First-principles data

At the r2SCAN level, SrMnTa2N4 (space group Cmcm) shows a quadrupole coupling size (Mn) of 23.8 MHz, a highest NQR line (Mn) of 6.81 MHz, a field gradient Vzz (Ta) of -14.3 ×10²¹ V/m², a field gradient's asymmetry (Ta) of 0.14, a quadrupole coupling size (Ta) of 1097 MHz and a highest NQR line (Ta) of 235 MHz.
According to r2SCAN, TaCo2B2 (space group #11) has a states at the Fermi level per eV per atom of its element (Ta 5d) of 0.54, a states at the Fermi level per eV per atom of its element (Co 3d) of 0.61 and a states at the Fermi level per eV per atom of its element (B 2p) of 0.18.
According to r2SCAN, CaY5S6 (space group #12) has a bulk modulus of 93 GPa.
According to r2SCAN, AgBiOF2 (space group #63) has an electrons per atom (filled shells, Ag 4d) of 9.9, a band centre from the valence band top (filled shells, Ag 4d) of -1.98 eV, an electrons per atom (filled shells, Bi 6s) of 1.8, a band centre from the valence band top (filled shells, Bi 6s) of -8.90 eV, an electrons per atom (filled shells, Bi 6p) of 1.2 and a band centre from the valence band top (filled shells, Bi 6p) of -4.88 eV.
According to r2SCAN, C14 Laves phase ScTc2 has a colour CIELAB (L*) of 84, a colour CIELAB (a*) of 2, a colour CIELAB (b*) of 5 and a colour CIELAB (C*) of 5.
At the r2SCAN level, Rh4SbAs3 (space group #6) shows an interband ε2 (3 eV) of 15 and an interband ε2 (5 eV) of 14.
At the r2SCAN level, Ca2CuAu3Ga4 (space group #115) shows a density of 8.59 g/cm³ and a hydrostatic bulk modulus of 82.9 GPa.
According to r2SCAN+rVV10, ZrCl3 (zirconium(III) chloride) (space group #12) has a mean Bader basin volume (Zr) of 13.5 Å³ and a mean Bader basin volume (Cl) of 29.3 Å³.
At the r2SCAN level, Sr3Ce2PuN6 (space group #12) shows an electron density of states mass of 7.9 m_e, an effective density of conduction states at 300 K of 5.6e+20 per cm³, a distance to the next conduction band of its spin of 0.01 eV, a distance to the conduction bottom of the other spin of 0.13 eV, a hole mass of 1.4 m_e and a hole density of states mass of 1.1 m_e.
According to r2SCAN, Sr2PtCu3Ge4 (space group #115) has an interband ε2 (3 eV) of 7.3 and an interband ε2 (5 eV) of 6.9.
At the r2SCAN+U level, BaCrV2O8 (space group P-3m1) shows a calculated band gap of 0.77 eV.
According to r2SCAN, LiYbCu2P2 (space group #164) has a field gradient's asymmetry (P) of 0.01.